1. Q³ α-cristobalite SiO2(101) surface (4.9 SiOH nm⁻²), band of the O-H stretch of weakly hydrogen-bonded OH bonded to Si (the higher in wavenumber of 2 such; one mode per cell) at the reacting site before the step O-HfI3* + NH3 → O-HfI2(NH2)* + HI (earlier: HfI4 binds at O-H and loses I as HI), 1.6 nm² cell: GGA-PBEsol (remark: such values missed their lab check in r2SCAN+rVV10) vibrational frequency in the harmonic approximation 3620 cm⁻¹